Task: estimate the transition-state theory on rev-vdW-DF2//r2SCAN+rVV10 result for the reaction HfCp(OMe)3 → Hf(C5H5)(OMe)2* + OMe* (HfCp(OMe)3 = (cyclopentadienyl)trimethoxohafnium) on bare TiN(100) (1.16 nm² cell, gas at 10 Pa) (remark: this method missed its lab check on sticking probabilities; crowded by its periodic images; the product can fall back, so it assumes a further step that takes 1 s).
Answer: log10 of net reaction events per site per second at 150 °C, disregarding competing reactions -6.7, log10 of net reaction events per site per second at 250 °C, disregarding competing reactions -5.3, log10 of net reaction events per site per second at 350 °C, disregarding competing reactions -4.3 and log10 of net reaction events per site per second at 450 °C, disregarding competing reactions -3.6

Task: estimate the transition-state theory on ωB97M-V//r2SCAN+rVV10 result for the reaction O-H* + SiH(NMe2)3 → O-SiH(NMe2)2* + HNMe2 (SiH(NMe2)3 = tris(dimethylamino)silane) at a full inhibitor layer of (dimethylamino)trimethylsilane (bound by SiMe3(NMe2) + H* → SiC3H9* + C2H7N; 2.8 per nm²) on amorphous SiO₂ with 4.1 OH/nm² (A = 1.45 nm², P = 10 Pa) (remark: not checked against measurements; a higher saddle may lie on the way; an unconfirmed saddle; one patch of a glass that a learned potential made; the by-product is still bonded; the slab has a lower form; with estimated vibrations).
Answer: log10 of net reaction events per site per second at 150 °C, disregarding competing reactions -20.1, log10 of net reaction events per site per second at 250 °C, disregarding competing reactions -16.9 and log10 of net reaction events per site per second at 350 °C, disregarding competing reactions -14.7

Task: estimate the transition-state theory on HSE06-D3(BJ)//r2SCAN+rVV10 result for the reaction Mo(CO)6 → Mo(CO)5* + CO at a full inhibitor layer of butylamine (bound by BuNH2 → C4H11N*; 1.7 per nm²) on a-Si₃N₄ with 4.3 NH₂/nm² and 4.3 NH/nm² (A = 1.16 nm², P = 10 Pa) (remark: not checked against measurements; its edge-sharing tetrahedra may be unusually reactive; one patch of a glass that a learned potential made; the reference layer relaxed to a lower form; the slab has a lower form; with estimated vibrations).
Answer: log10 of net reaction events per site per second at 150 °C, disregarding competing reactions -6.2, log10 of net reaction events per site per second at 250 °C, disregarding competing reactions -5.0 and log10 of net reaction events per site per second at 350 °C, disregarding competing reactions -4.2

Q: What does transition-state theory on rev-vdW-DF2//r2SCAN+rVV10 give for the reaction BuSH → SBu* + H* (by S-H scission, on the surface's metal atoms; BuSH = butanethiol) on Ru(0001), with a quarter layer of O in hcp hollows (2×2) (1.01 nm² cell, gas at 10 Pa) (remark: this method missed its lab check on sticking probabilities; with estimated vibrations)?
A: The log10 of net reaction events per site per second at 150 °C, disregarding competing reactions is 4.4, the log10 of net reaction events per site per second at 250 °C, disregarding competing reactions is 4.4, the log10 of net reaction events per site per second at 350 °C, disregarding competing reactions is 4.3 and the log10 of net reaction events per site per second at 450 °C, disregarding competing reactions is 4.3.

Task: estimate the transition-state theory on optB88-vdW//r2SCAN+rVV10 result for the reaction [C4H7O2]* + Mo(CO)6 → [C4H7O2]Mo(CO)5* + CO at a full inhibitor layer of butanoic acid (bound by nPrCOOH + OH* → C4H7O2* + H2O; 4.5 per nm²), less one molecule per cell, on amorphous Al₂O₃ with 7.2 OH/nm² (A = 1.11 nm², P = 10 Pa) (remark: not checked against measurements; an unconfirmed saddle; one patch of a glass that a learned potential made; the reference layer relaxed to a lower form; the slab has a lower form; with estimated vibrations).
Answer: log10 of net reaction events per site per second at 150 °C, disregarding competing reactions -8.1, log10 of net reaction events per site per second at 250 °C, disregarding competing reactions -6.7 and log10 of net reaction events per site per second at 350 °C, disregarding competing reactions -5.7

Task: estimate the transition-state theory on HSE06-D3(BJ)//r2SCAN+rVV10 result for the reaction Ru(dmbd)(CO)2* + H2 → RuH(CO)2(dmbd·H)* (and then RuC8H12O2 leaves to the gas) on amorphous HfO₂ (6.7 OH/nm²) after the reaction Ru(dmbd)(CO)₃ → Ru(dmbd)(CO)₂* + CO (A = 1.19 nm², P = 10 Pa) (remark: not checked against measurements; an upper limit; one patch of a glass that a learned potential made; the precursor's own reaction is doubtful; the saddle may be that of another motion).
Answer: log10 of net reaction events per site per second at 150 °C, disregarding competing reactions -5.1, log10 of net reaction events per site per second at 250 °C, disregarding competing reactions -3.0, log10 of net reaction events per site per second at 350 °C, disregarding competing reactions -1.6 and log10 of net reaction events per site per second at 450 °C, disregarding competing reactions -0.6

Q: What does transition-state theory on r2SCAN+rVV10 give for the reaction HfCpCl3 → C5H4Cl3Hf* + H* (by C-H scission; HfCpCl3 = trichloro(cyclopentadienyl)hafnium) at a full inhibitor layer of butanethiol (bound by BuSH → C4H9* + S* + ½ H2; 2.7 per nm²) on W (110), bare (A = 1.48 nm², P = 10 Pa) (remark: not checked against measurements; assumes that the H is carried off; the inhibitors move aside, over an unknown barrier; with estimated vibrations)?
A: The log10 of net reaction events per site per second at 150 °C, disregarding competing reactions is -7.6, the log10 of net reaction events per site per second at 250 °C, disregarding competing reactions is -6.5 and the log10 of net reaction events per site per second at 350 °C, disregarding competing reactions is -5.7.

Task: estimate the transition-state theory on optB88-vdW//r2SCAN+rVV10 result for the reaction Mo(PhEt)2 → C16H19Mo* + H* (by C-H scission; Mo(PhEt)2 = bis(ethylbenzene)molybdenum) at a full inhibitor layer of acetic acid (bound by AcOH → C2H3O* + O* + ½ H2; 3.9 per nm²) on Mo (110), bare (A = 1.54 nm², P = 10 Pa) (remark: not checked against measurements; assumes that the H is carried off; its electronic state is in doubt; with estimated vibrations).
Answer: log10 of net reaction events per site per second at 150 °C, disregarding competing reactions -17.1, log10 of net reaction events per site per second at 250 °C, disregarding competing reactions -12.8 and log10 of net reaction events per site per second at 350 °C, disregarding competing reactions -11.0